Calculated properties

CSi2 (P3m1) | PBE | ΔHf 0.54 eV per atom
Y2In3N5 (Immm, orthorhombic) | SCAN | computed Eg 0.57 eV
MnFe2Ni9 (P4/mmm, tetragonal), +1.6% (001) biaxial strain, out-of-plane dimension fixed | PBEsol | DOS within ~0.4 eV of EF 0.814 states/eV per atom | spin polarization near the Fermi level -38.52 % | largest single-site spin moment (m_max) 3.201 μ_B | strain energy per atom 7.010 meV atom⁻¹ | average in-plane stress (tensile positive) 7.007 GPa
Y2GeSiO7 (Cm) | HSE06@PBE | computed min. direct gap 6.341 eV
TaTi2SnSe8 (P2/m, monoclinic), at 4 GPa | LDA | computed Eg 0.00 eV
Ta6CN5 (P2/m, monoclinic) | PET-MAD-S 1.6 (machine-learned potential) | G_Hill 90.84 GPa | isotropic Young's modulus in the Voigt–Reuss–Hill (VRH) scheme 244.1 GPa | ν_VRH 0.344 | longitudinal sound speed in the polycrystalline material 5.053 km/s | transverse elastic wave velocity in the polycrystal 2.466 km/s | Debye temperature from elastic wave velocities 372.9 K
Sn3S4Se2, 2D sheet, under an in-plane biaxial strain of +1% | GLLB-SC | harmonic average of the effective mass of holes over crystal directions 0.526 m_e
AlVTe4, sheet | SevenNet-0 (machine-learned potential) (remark: doubtful: it relaxed to a cell whose proportions differ from the given one's by over 8%) | ΔHf -0.39 eV per atom
V2RuCoSi2 (R-3m, rhombohedral), -1.5% (0001) biaxial strain, out-of-plane dimension fixed | SevenNet-0 (machine-learned potential) | strain energy per atom 7.050 meV atom⁻¹ | average in-plane stress (tensile positive) -5.216 GPa
Al7P3As2Sb2 (R3m), -4.5% biaxial strain in the (0001) plane | SevenNet-0 (machine-learned potential) | cell volume per atom 22.6 Å3/atom
Hf2Ti2AlN3 (P63/mmc), +1% biaxial strain in the (0001) plane | PET-MAD-S 1.6 (machine-learned potential) | strain energy per atom 2.510 meV atom⁻¹ | average in-plane stress (tensile positive) 3.168 GPa
CdZn6Se3Te4 (R3m) | LDA (remark: doubtful: it includes the strain energy of another functional's geometry) | ΔHf -0.47 eV per atom